Computed values

- Sn diffusion along the Σ7 (21-30)[0001] symmetric tilt grain boundary in hcp Ru: PBEsol (remark: the same calculation in r2SCAN missed its lab check) relative energy of substitutional Sn, referenced to the most stable Sn state there 0.00 eV, relative stability of the Sn_Ru–V_Ru pair (energy above the most stable Sn state there) 0.95 eV, energy of interstitial or interstitialcy Sn above the most favourable Sn configuration there 2.08 eV
- Sn diffusion along the coincidence-site-lattice interface between Cu(111) and Ru(0001), matched at 13:12 surface cells, rotated by 16.1°, Ru strained by -2.7% and -2.7%: PBEsol (remark: the same calculation in r2SCAN missed its lab check; an idealized interface) relative energy of substitutional Sn, referenced to the most stable Sn state there 0.00 eV, relative stability of the Sn_Cu–V_Cu pair (energy above the most stable Sn state there) 0.59 eV
- Sn diffusion along the coincidence interface between Cu (111) and the O-terminated (0001) face of α-quartz SiO$_{2}$, matched at 4:1 surface cells, rotated by 0°, SiO2 strained by 2.8% and 2.8%: r2SCAN (remark: this method missed its lab check; an idealized interface) relative energy of substitutional Sn, referenced to the most stable Sn state there 0.17 eV, relative stability of the Sn_Cu–V_Cu pair (energy above the most stable Sn state there) 0.00 eV, energy of interstitial or interstitialcy Sn above the most favourable Sn configuration there 0.19 eV
- Sn diffusion along the coincidence interface of Cu(111) with Ti-terminated TiN(111), matched at 4:3 surface cells, rotated by 30°, TiN strained by -2.4% and -2.4%: RPBE (remark: the same calculation in r2SCAN missed its lab check; an idealized interface) relative energy of substitutional Sn, referenced to the most stable Sn state there 0.00 eV, relative stability of the Sn_Cu–V_Cu pair (energy above the most stable Sn state there) 0.42 eV